Calculated properties

| Formula | Space group | System | Theory | Remark | Result |
|---|---|---|---|---|---|
| Ca2CdO3 | C2/c, no. 15 | - | HSE06 | - | energy relative to the Immm order 0.147 meV/atom |
| lithium ruthenate | C2/m, no. 12 | C2 configuration, 50% heteroatomic pairs | RPA@r²SCAN | - | energy relative to the Immm order -6.986 meV/atom |
| HfSn2SiO8 | Pmmm, no. 47 | - | CAM-B3LYP | doubtful: it includes the strain energy of another functional's geometry | energy relative to the Immm order 63.16 meV/atom |
| ordered Mg0.5Zn0.5LaIn | Cmme, no. 67 | - | LDA | doubtful: it includes the strain energy of another functional's geometry | energy relative to the Immm order 14.84 meV/atom |
| NaIn2Br3 | Immm | Imm2 order | SCAN | doubtful: it includes the strain energy of another functional's geometry | energy relative to the Immm order -0.001 meV/atom |
| BaSr2S3 | C2/c | - | HSE06 | - | energy relative to the Immm order -0.369 meV/atom; hole mass (harmonic mean over directions) 0.553 m_e |
| CaPb2Te3 | C2/m, no. 12 | - | r2SCAN | - | energy relative to the Immm order 3.652 meV/atom |
| Y2S2Se | C2/m, no. 12 | - | HSE06 | - | energy relative to the Immm order 24.79 meV/atom |